Task: estimate the PBEsol ΔSCF on r2SCAN+rVV10 geometries result for a C atom (in CH3; bonded to 3 H, and to Si of the surface) of reacted AlMe3 (split into C2H6Al (on Si) and CH3 (on Si)) on Si(100)-p(2×2) (clean, buckled dimers) (areal coverage of 0.85 per square nanometer) (remark: its lab check passed, but had no case like this; other products may be lower).
Answer: C 1s XPS peak position on a binding-energy scale zeroed at the adsorbate-free surface's vacuum level and calibrated with one measured line 288.90 eV

Task: estimate the r2SCAN ΔSCF on r2SCAN+rVV10 geometries result for a C atom (in C12H31N4W; bonded to 3 H and N; 0.9 Å above the adsorbate-free surface's top heavy atom) of reacted W(NtBu)2(NMe2)2 (turned into C12H31N4W (with H from the slab, on O)) on amorphous Al2O3 bearing 7.2 OH groups per square nanometer (areal coverage of 0.45 per square nanometer) (remark: its lab check passed, but had no case like this; one small patch, and a learned potential made the glass; the surface is metastable, as it has a lower form; other products may be lower).
Answer: C 1s XPS peak position on a binding-energy scale zeroed at the adsorbate-free surface's vacuum level and calibrated with one measured line 291.53 eV

Task: estimate the PBEsol ΔSCF on r2SCAN+rVV10 geometries result for a C atom (in C2H6N; bonded to 3 H and N; C-N 1.44 Å) of the adsorbed product of the step Hf(NMe2)4 → Hf(NMe2)3* + NMe2* on bare AlN(10-10) (coverage 1.08 per nm²) (remark: its lab check passed, but had no case like this; the product may have lower forms).
Answer: C 1s XPS peak position on a binding-energy scale zeroed at the adsorbate-free surface's vacuum level and calibrated with one measured line 290.40 eV

Task: estimate the r2SCAN ΔSCF on r2SCAN+rVV10 geometries result for a C atom (bonded to H, 2 C and Hf; one of 5 alike) of intact adsorbed HfCp(NMe2)3 on clean (-111)-oriented monoclinic HfO2 surface (areal coverage of 0.76 per square nanometer) (remark: its lab check passed, but had no case like this).
Answer: C 1s XPS peak position on a binding-energy scale zeroed at the adsorbate-free surface's vacuum level and calibrated with one measured line 289.74 eV